Computed values

When Ta5Rh in Cmmm, #65 is calculated with PBEsol, the lowest optical phonon at the zone centre (negative if imaginary) is 99.35 cm⁻¹. When CoTi2O4 in Fd-3m, #227 is calculated with MACE-MPA-0 (machine-learned potential), the lowest optical phonon at the zone centre (negative if imaginary) is 125.1 cm⁻¹. We ran PET-MAD-S 1.6 (machine-learned potential) on In5AlP6 in Pm and found that its lowest optical phonon at the zone centre (negative if imaginary) is 50.44 cm⁻¹. When Co2CuAl in P4/mmm, #123 is calculated with HSE06 (remark: doubtful: it relaxed to a cell whose proportions differ from the given one's by over 8%), the lowest optical phonon at the zone centre (negative if imaginary) is 162.7 cm⁻¹.